Calculated properties

- Zn + Pt system (two neutral atoms in free space), lowest state found, impact parameter b = 0, vs. Ecm: scalar-relativistic MP2 (remark: not checked against measurements; lacks spin-orbit coupling, which matters here) classical turning point at 1 eV 1.808 Å, classical turning point at 3 eV 1.725 Å, classical turning point at 10 eV 1.570 Å, classical turning point at 30 eV 1.371 Å, classical turning point at 100 eV 1.120 Å
- gaseous InCl(OtBu), name: (tert-butoxo)chloroindium: ωB97M-V//ωB97X-D3(BJ) r_rms of the orbital vacated on vertical ionisation 2.1 Å
- atomic F adsorbed on bare anatase TiO2(001), coverage 0.78 per nm²: RPBE-D3//r2SCAN+rVV10 (remark: not checked against measurements; the real surface's reconstruction is left out; a bond of the surface opens) adsorption energy E_ads (negative = exothermic) -2.84 eV, adsorption energy referenced to half a gas-phase F2 molecule -1.86 eV
- rutile GeO2, Al_Ge-V_O associate, charge +1, atom: Ge with 5 O at 1.77 to 1.88 Å, 2.1 Å from the defect: r²SCAN QTAIM atomic charge of Ge in the ground state 2.50 e, Δq_Bader(Ge) relative to the pristine bulk -0.08 e
- a-InGaO (In:Ga = 3:1), In atom (bonded to 5 O; 3.66 Å from the defect) at an O vacancy holding one H (charge -1; as H on metal; the missing O was bonded to 1 In and 2 Ga; nearest metals Ga at 1.8 Å, In at 2.0 Å, Ga at 2.7 Å, Ga at 3.0 Å and Ga at 3.5 Å): r²SCAN (remark: not checked against measurements; a learned potential made the glass; it may ionize in a larger cell; metals trap two of the electrons, and in HSE06 such forms are almost never as stable as charge +1; without the cell's charged background, about 0.2 eV higher per unit of positive charge; with the core hole its sign may differ) initial-state In 1s core-level binding energy shift relative to the In average in the defect-free film 0.06 eV, defect-induced initial-state shift in the In 1s binding energy of the same atom 0.10 eV
- reactant complex (RC) for the ligand-exchange reaction AlH(CH3)2 + SiH2Cl2 → Al(CH3)2Cl + SiH3Cl in the gas phase, singlet spin state: ωB97M-V//ωB97X-D3(BJ) (remark: not checked against measurements) H(298 K) − ΣH(free reactants, 298 K) -30.6 kJ/mol
- BaTiO3 (perovskite), epitaxial (111) film, 0% in-plane biaxial strain, R3m symmetry: DFT-LDA (remark: not checked against measurements; functionals give different space groups) strain energy relative to the unstrained cell 0.0 meV per formula unit, mean of the two in-plane principal stresses (tension taken as positive) 0.0 GPa
- amorphous In-Ga-Zn-O (In:Ga:Zn = 5:1:6), Zn atom (bonded to 4 O; 2.42 Å from the defect) at interstitial H (charge -1; as a hydroxyl; nearest metals Zn at 2.4 Å, Zn at 2.5 Å, In at 2.5 Å, Zn at 2.5 Å and In at 2.9 Å): HSE06 on r2SCAN geometries (remark: such values missed their lab check; a learned potential made the glass; metals trap two of the electrons, and in HSE06 such forms are almost never as stable as charge +1; includes a lasting rearrangement of the glass) ⁶⁷Zn C_Q -24.5 MHz
- Al3Ti (I4/mmm), vacancies created by randomly removing Al atoms, tetragonal D022, Al-site defect fraction 8%, equivalent to 6.2 in every 100 lattice sites, static atoms, orientationally averaged: r2SCAN + Kubo-Greenwood on PBEsol geometries (remark: not checked against measurements) residual resistivity ρ0 107 micro-ohm cm, specific residual resistivity of the defects ρ0/c 17 μΩ cm per % of sites
- antipolar Pbca phase of Hf0.5Zr0.5O2 with Ca substituted on 3.12% of the cation sites and 1.56% of the O sites vacant for charge compensation, Zr16Hf15CaO63 SQS supercell, one configuration, matched to the polar phase's (001) plane at -1% biaxial strain, own lowest-energy orientation: r2SCAN+rVV10 (remark: not checked against measurements) shortest cell edge in the pseudocubic setting 4.994 Å, intermediate axis length of the pseudocubic unit cell 5.112 Å, maximum pseudocubic lattice parameter 5.200 Å
- In-N bond-breaking step in wet etching of InN (modeled by the In(OH)2(H2O)-NH2 cluster) by liquid water, 3 extra explicit H2O, pure water, hydrolysis reaction: ωB97M-V/C-PCM//B3LYP-D4 (remark: this method missed its lab check; the metal has fewer neighbors than in many solids, so may react far more easily than its film; the metal may hold too few waters; ωB97M-V's barriers on metals are below measured ones) activation free energy at 25 °C (largest rise from the reactants or any earlier minimum) 43.2 kJ/mol, log10 k (Eyring, per bond, k in s⁻¹, 25 °C, pure water) 5.2
- adsorbed CHCHCHC on Al-terminated RuAl(100): rev-vdW-DF2 (remark: this method missed its lab check) energy of formation from CH4(g) and H2(g) 5.48 eV
- gas-phase ligand exchange NiCp2 + Al(CH3)3 → Ni(CH3)Cp + Al(CH3)2Cp: ωB97M-V//ωB97X-D3(BJ) (remark: not checked against measurements) heat of reaction ΔH at 298 K 108.6 kJ/mol, ΔGr at 1 bar and 100 °C 93.6 kJ/mol, ΔGr at 1 bar and 200 °C 89.8 kJ/mol, ΔGr at 1 bar and 300 °C 86.0 kJ/mol, ΔGr at 1 bar and 400 °C 82.2 kJ/mol
- gaseous TaCl4: PBE0-D3(BJ) central-atom-to-ligand Ta-Cl distance 2.266 Å, partial charge on the central Ta from IAO population analysis 1.15 e, net atomic charge of the central tantalum atom by Bader partitioning 2.23 e
- bare a-InGaZnO4, surface Zn atom (bonded to 3 O, and to S of the adsorbate; 1.5 Å below the adsorbate-free surface's top heavy atom; one of 2 alike) beside reacted EtSH (split into C2H5S (on Zn) and H (on O)), coverage 0.86 × 10¹⁴ cm⁻²: HSE06 ΔSCF on r2SCAN+rVV10 geometries (remark: its lab check passed, but had no case like this; one small patch, and a learned potential made the glass; other products may be lower) Zn 2p3/2 binding energy shift relative to the substrate peak 0.11 eV
- Cl diffusion along the coincidence interface of Mo(110) with Ti-terminated TiN(111), matched at 14:13 surface cells, rotated by 0.8°, TiN strained by 0.2% and -2.7%: GGA-PBEsol (remark: the same calculation in r2SCAN missed its lab check; an idealized interface) chlorine interstitial or interstitialcy migration barrier in the [-111] direction 2.22 eV, chlorine interstitial or interstitialcy migration barrier in the [1-12] direction 2.22 eV
- elementary step MoOCl* + * → MoCl* + O* on Mo5Si3(110) with Si termination: optB88-vdW//rev-vdW-DF2 (remark: the same calculation in rev-vdW-DF2 missed its lab check; the saddle has no imaginary mode on a rigid slab) activation barrier relative to the adsorbed reactant 0.18 eV
- amorphous Hf2Si2O5N2, reaction Si-O + HF → Si-F + H-O of one molecule with one Si-O bond, mean over 3 typical bonds: rev-vdW-DF2 on r2SCAN+rVV10 geometries (remark: the same calculation in r2SCAN+rVV10 missed its lab check on reaction energies; a learned potential made the glass; the search is unsure in glasses with a metal; many such bonds gave no path; at some sites the attacked bond doesn't fully break) reaction energy ΔE referenced to the isolated molecule and the bare glass, negative if favorable -0.10 eV
- formation of dissolved [Cu(SO4)(H2O)5] from [Cu(H2O)6]²⁺ and SO4²⁻ in water with release of H2O, ligand, in any protonation state: sulfate: r2SCAN-D4/SMD//B3LYP-D4 with no outer waters (remark: the same calculation in ωB97M-V/SMD missed its lab check; the method's mean absolute error on like measurements is 8.8 log units) binding constant expressed as log10 K at 25 °C 14.3
- bare (100) face of TiN, bis(ethylbenzene)molybdenum adsorbed on a full inhibitor layer of butanethiol (bound by BuSH → C4H9S* + ½ H2; 5.6 per nm²), less one molecule per cell,, surface cell area 1.78 nm², p = 10 Pa: transition-state theory on optB88-vdW//r2SCAN+rVV10 (remark: not checked against measurements; a structure isn't fully relaxed; its electronic state is in doubt; the reference layer relaxed to a lower form; with estimated vibrations) log10 of the equilibrium site occupancy (fraction of sites) by the intact molecule at 250 °C, neglecting reactions -6.2
- rhombohedral LaAlO3, Si_Al: DD-RSH-CAM (remark: a further charge may be stable; this method missed its lab check) most positive thermodynamically stable charge state 1 e, q_min (lowest stable charge state) 0.00 e
- NiAl (Pm-3m), step (edge ∥ [011]) on the (100) surface (Al termination), unreconstructed, monatomic height: LDA on rescaled PBEsol geometries (remark: the same calculation in r2SCAN+rVV10 missed its lab check) line energy of an isolated step (extrapolated from terraces 4.0 to 12.1 Å wide) 99.4 meV/Å
- a-InGaO (In:Ga = 1:1), O vacancy holding two H (charge +1; as H2; the missing O was bonded to 3 Ga; nearest metals Ga at 1.8 Å, Ga at 2.2 Å, Ga at 2.3 Å, Ga at 3.3 Å and In at 3.4 Å): HSE (remark: not checked against measurements; a learned potential made the glass; it may ionize in a larger cell) energy relative to the average of the two neighboring charge states (positive if this form is never stable) 1.74 eV
- Sb adatom on free-standing O-doped 1H-WS2 monolayer (one upper-face S replaced by O): HSE06+rVV10 on r2SCAN+rVV10 geometries (remark: the same calculation in r2SCAN+rVV10 missed its lab check) Eb at the lowest-energy site, relative to the free atom (positive = bound) 0.38 eV, ETS (through-sheet penetration, free atom = 0) 6.44 eV, relative energy of the deepest site (zero: adatom on pristine sheet) -0.10 eV, transition-state energy for passing through the sheet, relative to an adatom on the pristine sheet 6.72 eV
- first reaction intermediate formed when HCl breaks the Ge-O bond of Ge(OH)F2-OGe(OH)3 (a model cluster for GeO2) in water, 3 further explicit waters, etchant at 1 mol/L, its parts already together, associative path; at this point: adduct: ωB97M-V/SMD//B3LYP-D4 Wiberg bond index (WBI) for the Ge-O bond to the departing group 0.70, q_IAO(central Ge) 1.65 e, IAO charge q(O) of the leaving atom -0.92 e, Wiberg bond index (WBI) for the new Ge-Cl bond 0.83
- Mo(110)-(2×1) with 0.5 ML of O in threefold hollow sites, C atom (bonded to 2 H and 2 C; C-C 1.51 to 1.52 Å) of intact adsorbed BuSH, coverage 0.89 × 10¹⁴ cm⁻²: r2SCAN ΔSCF on r2SCAN+rVV10 geometries (remark: its lab check passed, but had no case like this; at best metastable, as a reacted form is lower) BE(C 1s) relative to the Fermi edge with single-line experimental calibration 284.74 eV
- interstitial N at the coincidence interface of C54 TiSi2(001) with Ta-terminated WC-type TaN(0001), one solute atom per 1.38 nm², matched at 7:19 surface cells, rotated by 4.2°, TaN strained by -1.2% and -1.8%, with a the shortest axis and c the longest: GGA-PBEsol (remark: the same calculation in r2SCAN missed its lab check; an idealized interface, with no sites tried inside the TaN; the conductor would break within itself first) Rice-Wang ΔW_sep per solute, solute retained on the cleaved TiSi2 surface (< 0 embrittling) 0.01 eV
- monoclinic HfO2, Zr_Hf, lowest-energy structure taken separately for each charge: DD-r2SCAN (remark: not checked against measurements) acceptor level (1−/0) above Ev 6.12 eV, rate of change with pressure of ET − EV for the (0/-1) level 27 meV/GPa, pressure coefficient of the (0/-1) transition level relative to the conduction band, as depth below the CBM -19 meV/GPa
- Hf(MeCp)2Me(OMe) adsorbed on bare α-MoO3(010), coverage 0.77 per nm², reacted: split into HfC13H17O (on O) and CH3 (on O), 1 Hf-C bond opened: r2SCAN+rVV10 (remark: not checked against measurements; electrons probably enter the slab's conduction band, so it's sensitive to the cell and method; other products may be lower) reactive adsorption energy E_ads vs. gas-phase adsorbate (more negative = stronger binding) -1.83 eV
- gaseous CH2=CMeCOOMe⁻, doublet, anion of: methyl methacrylate: ωB97X-D3(BJ) (remark: the ion is at best metastable) Hirshfeld group charge of CH2 -0.28 e, min. Hirshfeld spin on one CH3 group 0.01, highest Hirshfeld spin population on one CH3 group 0.02, lowest Hirshfeld spin population among the oxygen atoms 0.03, maximum Hirshfeld spin population ρs(O) 0.16, lowest Hirshfeld spin population on one C atom that bears no H 0.12
- gaseous GaCl(NH3)⁺, doublet, cation of: amminechlorogallium: ωB97X-D3(BJ) Hirshfeld partial charge on gallium 0.65 e, Hirshfeld partial charge on chlorine -0.09 e, partial charge carried by the NH₃ ligand in the Hirshfeld scheme 0.44 e, Hirshfeld spin population on the Ga atom 0.73, Hirshfeld spin population on the Cl atom 0.15, net Hirshfeld spin of the NH3 fragment 0.11
- α-Al2O3 (R-3c), Rh on Al's site, net spin 0 μB at charge 0 and 1 μB at charge -1: DD-r2SCAN acceptor level (1−/0) above Ev 6.15 eV, acceptor level (1−/0) below Ec 4.00 eV